Calculated properties

| formula | symmetry | method | remark | enthalpy of formation [eV per atom] |
|---|---|---|---|---|
| MgGeO2I2 | Pmm2, orthorhombic | SevenNet-0 (machine-learned potential) | doubtful: it includes the strain energy of another functional's geometry | -1.32 |